Simulation summary

1. hafnium germanate(100) slab (I-4m2), 3.8-Å-thick slab: GGA-PBEsol mean NN distance 1.864 Å, height difference between the highest and lowest nuclei in the film 3.053 Å, closest atom–atom distance 1.804 Å
2. NbCoTe2 (P21/c), sheet, 1 layer: PBE+D3(BJ) mean NN distance 2.537 Å, z_max − z_min of the atomic positions 4.721 Å, a 6.248 Å, length of lattice vector b 7.642 Å
3. MoW₅(010) slab (Cmmm), 4.5-Å-thick slab: r²SCAN mean NN distance 2.604 Å, height difference between the highest and lowest nuclei in the film 2.151 Å, closest atom–atom distance 2.537 Å
4. Mg2CdZn2S5 (R3m), (11-20) surface, 3.9 Å film: GGA-PBEsol mean NN distance 2.305 Å, height difference between the highest and lowest nuclei in the film 2.417 Å, closest atom–atom distance 2.201 Å
5. gallium monosulfide (R-3m), sheet, 2L: PBE+D3(BJ) mean NN distance 2.359 Å, z_max − z_min of the atomic positions 12.37 Å, average interlayer distance d 7.713 Å
6. gallium mononitride(10-10) slab, 11.2-Å-thick slab: GGA-PBE mean NN distance 1.911 Å, height difference between the highest and lowest nuclei in the film 9.273 Å, closest atom–atom distance 1.829 Å
7. IrPtSi₂(001) slab (P2₁/m), 12.2-Å-thick slab: GGA-PBE mean NN distance 2.409 Å, height difference between the highest and lowest nuclei in the film 10.75 Å, closest atom–atom distance 2.391 Å
8. GeMnP₂Se₆ (C2), sheet, 1L: rev-vdW-DF2 mean NN distance 2.335 Å, z_max − z_min of the atomic positions 3.452 Å, a 6.481 Å
9. MnP-type PdSi (Pnma), (001) surface, 9.2 Å film: GGA-PBEsol mean NN distance 2.415 Å, height difference between the highest and lowest nuclei in the film 8.003 Å, closest atom–atom distance 2.395 Å
10. CoNiSi2 (Pmc21), (010) surface, 17.2 Å film: GGA-PBEsol mean NN distance 2.240 Å, height difference between the highest and lowest nuclei in the film 16.25 Å, closest atom–atom distance 2.189 Å
11. C₂Cs₂Pt(11-20) slab (P-3m1), 5.8-Å-thick slab: r²SCAN mean NN distance 2.145 Å, height difference between the highest and lowest nuclei in the film 3.710 Å, closest atom–atom distance 1.270 Å
12. GaMgO₄Sc(11-20) slab (R3m), 6.7-Å-thick slab: GGA-PBE mean NN distance 1.940 Å, height difference between the highest and lowest nuclei in the film 5.308 Å, closest atom–atom distance 1.870 Å
13. GeN₄Si₂(010) slab (P2₁/m), 5.9-Å-thick slab: GGA-PBEsol mean NN distance 1.699 Å, height difference between the highest and lowest nuclei in the film 4.980 Å, closest atom–atom distance 1.619 Å
14. Nb2W5 (C2/m), (001) surface, 10.5 Å film: GGA-PBEsol mean NN distance 2.654 Å, height difference between the highest and lowest nuclei in the film 9.261 Å, closest atom–atom distance 2.527 Å
15. half-Heusler CoMnSb(110) slab (F-43m), 4.1-Å-thick slab: GGA-PBE mean NN distance 2.350 Å, height difference between the highest and lowest nuclei in the film 2.624 Å, closest atom–atom distance 2.260 Å
16. AlN₅Sc₄(110) slab (I4/m), 14.7-Å-thick slab: GGA-PBEsol mean NN distance 2.107 Å, height difference between the highest and lowest nuclei in the film 13.51 Å, closest atom–atom distance 1.980 Å
17. LaOs₂Si₂(100) slab (I4/mmm), 4.2-Å-thick slab: r²SCAN mean NN distance 2.532 Å, height difference between the highest and lowest nuclei in the film 2.636 Å, closest atom–atom distance 2.459 Å
18. Ir₃Ni₂(100) slab (C2/m), 7.5-Å-thick slab: GGA-PBEsol mean NN distance 2.525 Å, height difference between the highest and lowest nuclei in the film 6.423 Å, closest atom–atom distance 2.518 Å
19. AlGa₄InN₆(010) slab (Cm), 9.8-Å-thick slab: r²SCAN mean NN distance 1.901 Å, height difference between the highest and lowest nuclei in the film 8.514 Å, closest atom–atom distance 1.828 Å
20. B1 lead monosulfide(110) slab, 6.4-Å-thick slab: GGA-PBE mean NN distance 2.919 Å, height difference between the highest and lowest nuclei in the film 4.007 Å, closest atom–atom distance 2.919 Å
21. CrNiTe₂(11-20) slab (P-3m1), 6.0-Å-thick slab: GGA-PBE (remark: doubtful) mean NN distance 2.584 Å, height difference between the highest and lowest nuclei in the film 4.210 Å, closest atom–atom distance 2.506 Å
22. yttrium orthotantalate(010) slab (P2/c), 16.1-Å-thick slab: LDA mean NN distance 1.943 Å, height difference between the highest and lowest nuclei in the film 15.20 Å, closest atom–atom distance 1.824 Å
23. VO2(B) (C2/m), (001) surface, 12.3 Å film: GGA-PBE mean NN distance 1.810 Å, height difference between the highest and lowest nuclei in the film 10.54 Å, closest atom–atom distance 1.677 Å
24. YCu (Pm-3m), (110) surface, 14.8 Å film: GGA-PBE mean NN distance 2.894 Å, height difference between the highest and lowest nuclei in the film 12.39 Å, closest atom–atom distance 2.843 Å
25. 2H-NbS2 (P63/mmc), sheet, 4 layers: PBE+D3(BJ) mean NN distance 2.467 Å, z_max − z_min of the atomic positions 21.11 Å, average interlayer distance d 5.990 Å
26. AgAl₅(100) slab (C2/m), 21.2-Å-thick slab: GGA-PBE mean NN distance 2.837 Å, height difference between the highest and lowest nuclei in the film 18.92 Å, closest atom–atom distance 2.828 Å
27. Ag₂CaP₂(100) slab (I4/mmm), 8.4-Å-thick slab: GGA-PBE mean NN distance 2.554 Å, height difference between the highest and lowest nuclei in the film 6.413 Å, closest atom–atom distance 2.182 Å
28. NbSe₄SnTa₂Te₄, sheet: GGA-PBE mean NN distance 2.702 Å, z_max − z_min of the atomic positions 3.784 Å, a 6.731 Å, length of lattice vector b 13.63 Å, average bond length from Nb to its 6 closest atoms 2.797 Å, average bond length from Sn to its 6 closest atoms 3.005 Å
29. CoNiSi₆Ti(100) slab (I4mm), 7.3-Å-thick slab: GGA-PBE mean NN distance 2.351 Å, height difference between the highest and lowest nuclei in the film 5.831 Å, closest atom–atom distance 2.241 Å
30. AlGa₂In₃S₃Se₃ (Cm), sheet, 2L: PBE+D3(BJ) mean NN distance 2.491 Å, z_max − z_min of the atomic positions 13.01 Å, average interlayer distance d 7.890 Å
31. KF (Fm-3m), (001) surface, 13.6 Å film: GGA-PBE mean NN distance 2.689 Å, height difference between the highest and lowest nuclei in the film 10.83 Å, closest atom–atom distance 2.678 Å
32. LaO₆Sc₂Y(010) slab (Cm), 3.4-Å-thick slab: LDA mean NN distance 2.002 Å, height difference between the highest and lowest nuclei in the film 2.799 Å, closest atom–atom distance 1.921 Å